Simulation summary

compound & symmetry & method & result \\
\hline
Pd$_8$Y & I4/mmm, No. 139 & r²SCAN & interband part of Im ε(ω) at a photon energy of 0.5 eV 60; interband part of Im ε(ω) at a photon energy of 0.75 eV 48; interband part of Im ε(ω) at a photon energy of 1 eV 40; interband part of Im ε(ω) at a photon energy of 1.25 eV 32; interband part of Im ε(ω) at a photon energy of 1.5 eV 25; interband part of Im ε(ω) at a photon energy of 2 eV 16 \\
ZnFe$_4$Sc & F$\bar{4}$3m, No. 216 & r²SCAN & interband part of Im ε(ω) at a photon energy of 3 eV 13; interband part of Im ε(ω) at a photon energy of 5 eV 7.7 \\
ZnPtTi & P6$_3$/mmc, No. 194 & r²SCAN & interband part of Im ε(ω) at a photon energy of 0.5 eV 44; interband part of Im ε(ω) at a photon energy of 0.75 eV 69; interband part of Im ε(ω) at a photon energy of 1 eV 60; interband part of Im ε(ω) at a photon energy of 1.25 eV 46; interband part of Im ε(ω) at a photon energy of 1.5 eV 33; interband part of Im ε(ω) at a photon energy of 2 eV 28 \\
ZnNb$_4$Ti & P4/mmm, No. 123 & r²SCAN & interband part of Im ε(ω) at a photon energy of 0.5 eV 73; interband part of Im ε(ω) at a photon energy of 0.75 eV 71; interband part of Im ε(ω) at a photon energy of 1 eV 56; interband part of Im ε(ω) at a photon energy of 1.25 eV 45; interband part of Im ε(ω) at a photon energy of 1.5 eV 31; interband part of Im ε(ω) at a photon energy of 2 eV 21 \\